Calculated properties

With DFT (r2SCAN), we obtain for NaLaSe2 (#166) an energy to release solid Se of 3.28 eV per Se atom and a first-step mass loss due to Se release of 8.2 %.
Calculations on RaLuCuSe3 (#12) with DFT (r2SCAN) (remark: the crystal is unstable) yield an energy to release solid Se of -0.66 eV per Se atom.
With r2SCAN+rVV10, we obtain for NaSbSe2 (#227) (remark: the crystal is unstable) an energy to release solid Se of 0.59 eV per Se atom.
Calculations on RbScSe2 (#194) with r2SCAN+rVV10 yield an energy to release solid Se of 3.57 eV per Se atom and a first-step mass loss due to Se release of 13.7 %.
Calculations on PbSiSe3 (#14) with r2SCAN+rVV10 (remark: the crystal is unstable) yield an energy to release solid Se of 0.65 eV per Se atom.
Calculations on AgInP2Se6 (#163) with r2SCAN+rVV10 yield an energy to release solid Se of 0.28 eV per Se atom and a first-step mass loss due to Se release of 44.5 %.
With r2SCAN+rVV10, we obtain for CsY2CuSe4 (#63) an energy to release solid Se of 0.58 eV per Se atom and a first-step mass loss due to Se release of 5.7 %.
With r2SCAN+rVV10, we obtain for KScSe2 (#166) an energy to release solid Se of 3.75 eV per Se atom and a first-step mass loss due to Se release of 43.5 %.
With r2SCAN+rVV10, we obtain for Ba2Sb2Se5 (#164) (remark: the crystal is unstable) an energy to release solid Se of 0.14 eV per Se atom.
Calculations on ScInSe2 (R-3m) with DFT (r2SCAN) (remark: the crystal is unstable) yield an energy to release solid Se of 1.04 eV per Se atom.
Calculations on LiYSe2 (#166) with r2SCAN+rVV10 yield an energy to release solid Se of 3.06 eV per Se atom and a first-step mass loss due to Se release of 6.2 %.
With r2SCAN+rVV10, we obtain for NaScSe2 (#166) an energy to release solid Se of 3.56 eV per Se atom and a first-step mass loss due to Se release of 17.5 %.
Calculations on InGaSe3 (#160) with r2SCAN+rVV10 (remark: the crystal is unstable) yield an energy to release solid Se of 0.71 eV per Se atom.
Calculations on KCuThSe3 (#63) with r2SCAN+rVV10 yield an energy to release solid Se of 1.14 eV per Se atom and a first-step mass loss due to Se release of 6.9 %.
Calculations on KInSe2 (#166) with r2SCAN+rVV10 (remark: the crystal is unstable) yield an energy to release solid Se of 0.90 eV per Se atom.
With r2SCAN+rVV10, we obtain for NaInSe2 (#166) an energy to release solid Se of 1.29 eV per Se atom and a first-step mass loss due to Se release of 13.4 %.
With r2SCAN+rVV10, we obtain for LiBiSe2 (#166) an energy to release solid Se of 0.79 eV per Se atom and a first-step mass loss due to Se release of 31.7 %.
With DFT (r2SCAN), we obtain for BaCu2Se2 (Pnma) an energy to release solid Se of 0.47 eV per Se atom and a first-step mass loss due to Se release of 18.7 %.
With r2SCAN+rVV10, we obtain for alpha-NaFeO2-type KBiSe2 an energy to release solid Se of 1.08 eV per Se atom and a first-step mass loss due to Se release of 19.4 %.
With r2SCAN+rVV10, we obtain for cubic Na3PSe4 (I-43m) an energy to release solid Se of 0.58 eV per Se atom and a first-step mass loss due to Se release of 9.5 %.
Calculations on BiAl4Se5 (#1) with r2SCAN+rVV10 (remark: the crystal is unstable) yield an energy to release solid Se of 1.58 eV per Se atom.
Calculations on KCuHfSe3 (#11) with r2SCAN+rVV10 yield an energy to release solid Se of 1.37 eV per Se atom and a first-step mass loss due to Se release of 5.1 %.
With r2SCAN+rVV10, we obtain for Rb3SrLa3Se7 (#160) (remark: the crystal is unstable) an energy to release solid Se of 3.66 eV per Se atom.
Calculations on NaNbSe2 (P63/mmc) with DFT (r2SCAN) (remark: the crystal is unstable) yield an energy to release solid Se of 1.89 eV per Se atom.
Calculations on AlGeSe (#186) with r2SCAN+rVV10 (remark: the crystal is unstable) yield an energy to release solid Se of 1.72 eV per Se atom.
Calculations on Ca2P2Se6 (#14) (species: Se) with DFT (r2SCAN) yield an energy to release solid Se of 0.32 eV per Se atom and a first-step mass loss due to Se release of 51.3 %.